DFT results

loss of one Cl atom from adsorbed RhCl(CO)2 to the Rh(211) surface, leaving Rh(CO)2* and Cl*, at a chlorine precoverage of 5.6 atoms per nm², periodic surface cell of 1.07 square nanometres | harmonic transition-state theory on RPBE//rev-vdW-DF2 (remark: the layer rearranges into a higher form than its reference, and a lower one may exist; no saddle, and the path may rise further; may be too fast, as any rise to the separated fragments isn't counted) | log10 of the forward rate constant in s⁻¹ (200 °C) 9.5 | log10 of the forward rate constant in s⁻¹ (300 °C) 10.1 | log10 of the forward rate constant in s⁻¹ (400 °C) 10.4
dissociation of adsorbed HCHO into adsorbed HCO and H on Mo(110) with 2.3 preadsorbed Cp ligands per nm², periodic surface cell of 1.75 square nanometres | harmonic transition-state theory on optB88-vdW//rev-vdW-DF2 (remark: the same calculation in rev-vdW-DF2 missed its lab check on clean surfaces' barriers) | log10 of the forward rate constant in s⁻¹ (200 °C) 10.2 | log10 of the forward rate constant in s⁻¹ (300 °C) 10.7 | log10 of the forward rate constant in s⁻¹ (400 °C) 11.1 | log10 of the backward rate constant in s⁻¹ (300 °C, per site at unit coverages) 6.6